gallium zinc oxide (amorphous, 2 Ga per 1 Zn), O atom (bonded to 3 Ga; 3.28 Å from the defect) at an O vacancy (charge +2; the missing O was bonded to 3 Ga; nearest metals Ga at 2.0 Å, Ga at 2.2 Å, Ga at 2.4 Å, Zn at 3.1 Å and Ga at 3.1 Å) by r²SCAN (remark: such values missed their lab check; a learned potential made the glass) → quadrupole coupling C_Q of ¹⁷O 4.75 MHz, field-gradient asymmetry η 0.60
a-InGaZnO4 at a low density of 5.24 g/cm³, O atom (bonded to 2 In and 1 Zn; 3.96 Å from the defect) at interstitial H (charge +1; as a hydroxyl; nearest metals Zn at 2.7 Å, Zn at 2.7 Å, Zn at 2.7 Å, Zn at 3.5 Å and In at 3.8 Å) by r²SCAN (remark: such values missed their lab check; a learned potential made the glass) → quadrupole coupling C_Q of ¹⁷O 3.79 MHz, field-gradient asymmetry η 0.61
amorphous indium gallium zinc oxide with an atomic ratio of In:Ga:Zn = 3:1:2, O atom (bonded to 2 In and 1 Ga; 3.04 Å from the defect) at an O vacancy holding two H (charge +2; as one H on metal and a hydroxyl; the missing O was bonded to 4 In; nearest metals In at 2.0 Å, In at 2.2 Å, In at 2.3 Å, In at 2.5 Å and Ga at 3.5 Å) by r²SCAN (remark: such values missed their lab check; a learned potential made the glass; includes a lasting rearrangement of the glass) → quadrupole coupling C_Q of ¹⁷O 4.45 MHz, field-gradient asymmetry η 0.81
amorphous In-Ga-Zn oxide (In:Ga:Zn = 1:1:2), O atom (bonded to 2 In and 2 Zn at 2.04 to 2.17 Å), defect-free, quenched sample 1 by LAK on r²SCAN geometries (remark: such values missed their lab check; a learned potential made the glass) → quadrupole coupling C_Q of ¹⁷O -3.77 MHz
a-Ga2O3, O atom (bonded to 3 Ga; 3.41 Å from the defect) at an O vacancy holding two H (charge +2; as one H on metal and a hydroxyl; the missing O was bonded to 3 Ga; nearest metals Ga at 1.8 Å, Ga at 1.8 Å, Ga at 2.6 Å, Ga at 3.1 Å and Ga at 3.5 Å) by LAK on r²SCAN geometries (remark: such values missed their lab check; a learned potential made the glass) → quadrupole coupling C_Q of ¹⁷O 4.81 MHz
indium gallium oxide (amorphous, 3 In per 1 Ga), O atom (bonded to 2 In and 1 Ga; 3.27 Å from the defect) at interstitial H (charge -1; as a hydroxyl; nearest metals Ga at 2.5 Å, Ga at 2.5 Å, In at 2.5 Å, In at 2.6 Å and In at 2.7 Å) by r²SCAN (remark: such values missed their lab check; a learned potential made the glass; metals trap two of the electrons, and in HSE06 such forms are almost never as stable as charge +1) → quadrupole coupling C_Q of ¹⁷O 4.01 MHz, field-gradient asymmetry η 0.81
amorphous In-Ga-Zn oxide (In:Ga:Zn = 2:2:1), O atom (neighbours Ga at 1.80 Å (which has 4 O), Zn at 1.96 Å (4 O), In at 2.16 Å (6 O); H at 2.27 Å; 2.28 Å from the defect) at interstitial H (charge -1; as H on metal; nearest metals In at 1.8 Å, In at 2.0 Å, Ga at 2.8 Å, In at 3.1 Å and Zn at 3.2 Å) by LAK on r²SCAN geometries (remark: such values missed their lab check; a learned potential made the glass; usually not the lowest form at this charge) → quadrupole coupling C_Q of ¹⁷O 5.51 MHz, field-gradient asymmetry η 0.44
amorphous In-Ga-Zn oxide (In:Ga:Zn = 2:3:1), O atom (bonded to 2 In and 2 Ga at 1.90 to 2.37 Å), defect-free, quenched sample 2 by HSE06 on r²SCAN geometries (remark: such values missed their lab check; a learned potential made the glass) → quadrupole coupling C_Q of ¹⁷O -2.95 MHz
amorphous In-Ga-Zn oxide (In:Ga:Zn = 4:2:3), O atom (bonded to 2 In and 2 Zn; 2.74 Å from the defect) at interstitial H (charge -1; as a hydroxyl; nearest metals In at 2.3 Å, In at 2.5 Å, Zn at 2.5 Å, In at 2.6 Å and In at 2.8 Å) by HSE06 on r²SCAN geometries (remark: such values missed their lab check; a learned potential made the glass; metals trap two of the electrons, and in HSE06 such forms are almost never as stable as charge +1; the sign means little, as η is near 1) → quadrupole coupling C_Q of ¹⁷O -3.22 MHz
amorphous In-Ga-Zn oxide (In:Ga:Zn = 1:3:2), O atom (bonded to 2 Ga and 1 Zn; 3.60 Å from the defect) at an O vacancy (charge +2; the missing O was bonded to 2 In and 1 Zn; nearest metals In at 2.2 Å, In at 2.5 Å, Zn at 2.7 Å, Ga at 3.4 Å and Ga at 3.5 Å) by HSE06 on r²SCAN geometries (remark: such values missed their lab check; a learned potential made the glass; includes a lasting rearrangement of the glass) → quadrupole coupling C_Q of ¹⁷O 6.11 MHz
amorphous indium gallium zinc oxide with an atomic ratio of In:Ga:Zn = 2:1:1, O atom (bonded to 1 Ga and 2 Zn at 1.85 to 2.00 Å), defect-free, quenched sample 2 by r²SCAN with semicore states (remark: such values missed their lab check; a learned potential made the glass) → quadrupole coupling C_Q of ¹⁷O 5.75 MHz
amorphous In-Ga-Zn oxide (In:Ga:Zn = 10:1:1), O atom (bonded to 2 In and 2 Ga; 3.37 Å from the defect) at interstitial H (charge -1; as H on metal; nearest metals In at 1.8 Å, In at 2.7 Å, In at 2.7 Å, In at 3.1 Å and In at 3.1 Å) by r²SCAN (remark: such values missed their lab check; a learned potential made the glass; usually not the lowest form at this charge; the sign means little, as η is near 1) → quadrupole coupling C_Q of ¹⁷O 1.44 MHz, field-gradient asymmetry η 0.99
amorphous indium gallium zinc oxide with an atomic ratio of In:Ga:Zn = 1:3:6, O atom (bonded to 1 In, 1 Ga and 1 Zn; 2.64 Å from the defect) at an O vacancy holding two H (charge 0; as two H on metals; the missing O was bonded to 1 In, 1 Ga and 1 Zn; nearest metals Ga at 2.2 Å, Zn at 2.2 Å, In at 2.3 Å, Zn at 3.3 Å and Zn at 3.5 Å) by HSE06 on r²SCAN geometries (remark: such values missed their lab check; a learned potential made the glass) → quadrupole coupling C_Q of ¹⁷O 4.74 MHz
indium gallium oxide (amorphous, 1 In per 1 Ga), O atom (bonded to 3 In and 1 Ga; 3.58 Å from the defect) at interstitial H (charge -1; as H on metal; nearest metals Ga at 1.7 Å, In at 2.0 Å, Ga at 2.7 Å, In at 3.3 Å and In at 3.3 Å) by HSE06 on r²SCAN geometries (remark: such values missed their lab check; a learned potential made the glass; usually not the lowest form at this charge; the sign means little, as η is near 1) → quadrupole coupling C_Q of ¹⁷O 2.23 MHz
amorphous Ga-Zn oxide (Ga:Zn = 1:2), O atom (bonded to 2 Ga at 1.80 to 1.81 Å), defect-free, quenched sample 2 by LAK on r²SCAN geometries (remark: such values missed their lab check; a learned potential made the glass; the sign means little, as η is near 1) → quadrupole coupling C_Q of ¹⁷O -4.33 MHz
amorphous In-Ga-Zn oxide (In:Ga:Zn = 3:1:1), O atom (bonded to 2 In and 1 Zn; 3.52 Å from the defect) at an O vacancy holding one H (charge -1; as H on metal; the missing O was bonded to 2 In and 1 Zn; nearest metals Ga at 1.1 Å, Zn at 1.8 Å, Zn at 2.0 Å, In at 3.3 Å and Zn at 3.4 Å) by HSE06 on r²SCAN geometries (remark: such values missed their lab check; a learned potential made the glass; it may ionize in a larger cell; metals trap two of the electrons, and in HSE06 such forms are almost never as stable as charge +1) → quadrupole coupling C_Q of ¹⁷O 4.63 MHz
amorphous In-Zn oxide (In:Zn = 1:3), O atom (bonded to 1 In and 3 Zn at 1.89 to 2.15 Å), defect-free, quenched sample 4 by r²SCAN (remark: such values missed their lab check; a learned potential made the glass) → quadrupole coupling C_Q of ¹⁷O -1.65 MHz, field-gradient asymmetry η 0.63
indium gallium oxide (amorphous, 1 In per 2 Ga), O atom (bonded to 3 Ga; 3.21 Å from the defect) at interstitial H (charge -1; as a hydroxyl; nearest metals Ga at 2.5 Å, In at 2.6 Å, Ga at 2.6 Å, In at 2.8 Å and Ga at 2.9 Å) by HSE06 on r²SCAN geometries (remark: such values missed their lab check; a learned potential made the glass; metals trap two of the electrons, and in HSE06 such forms are almost never as stable as charge +1; includes a lasting rearrangement of the glass) → quadrupole coupling C_Q of ¹⁷O 3.64 MHz
amorphous In-Ga-Zn oxide (In:Ga:Zn = 5:1:6), O atom (bonded to 3 In and 1 Ga at 1.87 to 2.61 Å), defect-free, quenched sample 1 by r²SCAN (remark: such values missed their lab check; a learned potential made the glass) → quadrupole coupling C_Q of ¹⁷O 3.40 MHz, field-gradient asymmetry η 0.73
amorphous Ga-Zn oxide (Ga:Zn = 1:5), O atom (bonded to 1 Ga and 3 Zn at 1.86 to 2.38 Å), defect-free, quenched sample 2 by r²SCAN with semicore states (remark: such values missed their lab check; a learned potential made the glass) → quadrupole coupling C_Q of ¹⁷O 4.29 MHz
amorphous indium gallium zinc oxide with an atomic ratio of In:Ga:Zn = 5:1:3, O atom (bonded to 2 In and 1 Zn at 2.05 to 2.16 Å), defect-free, quenched sample 1 by r²SCAN (remark: such values missed their lab check; a learned potential made the glass; the sign means little, as η is near 1) → quadrupole coupling C_Q of ¹⁷O 3.96 MHz, field-gradient asymmetry η 0.91
amorphous indium gallium zinc oxide with an atomic ratio of In:Ga:Zn = 1:2:1, O atom (bonded to 1 In and 2 Ga; 3.98 Å from the defect) at an O vacancy (charge 0; the missing O was bonded to 1 Ga and 3 Zn; nearest metals Zn at 1.5 Å, Zn at 1.6 Å, Zn at 1.6 Å, Ga at 2.7 Å and In at 3.5 Å) by HSE06 on r²SCAN geometries (remark: such values missed their lab check; a learned potential made the glass) → quadrupole coupling C_Q of ¹⁷O 5.38 MHz
amorphous In-Ga-Zn oxide (In:Ga:Zn = 1:4:1), O atom (bonded to 2 In and 2 Ga; to 1 In and 2 Ga without the defect; 2.74 Å from the defect) at an O vacancy (charge 0; the missing O was bonded to 1 In and 2 Ga; nearest metals Ga at 1.6 Å, Ga at 1.7 Å, In at 2.0 Å, Ga at 3.0 Å and Ga at 3.3 Å) by r²SCAN (remark: such values missed their lab check; a learned potential made the glass) → quadrupole coupling C_Q of ¹⁷O -3.12 MHz, field-gradient asymmetry η 0.49
amorphous indium gallium zinc oxide with an atomic ratio of In:Ga:Zn = 2:1:3, O atom (bonded to 1 Ga and 3 Zn; 3.13 Å from the defect) at interstitial H (charge -1; as a hydroxyl; nearest metals Ga at 2.4 Å, Zn at 2.5 Å, Zn at 2.5 Å, In at 2.5 Å and Zn at 2.6 Å) by r²SCAN (remark: such values missed their lab check; a learned potential made the glass; it may ionize in a larger cell; metals trap two of the electrons, and in HSE06 such forms are almost never as stable as charge +1; includes a lasting rearrangement of the glass) → quadrupole coupling C_Q of ¹⁷O -1.83 MHz, field-gradient asymmetry η 0.32
amorphous indium gallium zinc oxide with an atomic ratio of In:Ga:Zn = 2:1:2, O atom (of a hydroxyl; neighbours Ga at 1.88 Å (which has 4 O), Zn at 2.03 Å (4 O), Zn at 2.14 Å (6 O); H at 1.020 Å; 1.02 Å from the defect) at interstitial H (charge +1; as a hydroxyl; nearest metals Ga at 2.3 Å, Ga at 2.3 Å, Zn at 2.7 Å, In at 2.8 Å and Zn at 3.0 Å) by LAK on r²SCAN geometries (remark: such values missed their lab check; a learned potential made the glass; the sign means little, as η is near 1) → quadrupole coupling C_Q of ¹⁷O -3.58 MHz, field-gradient asymmetry η 0.95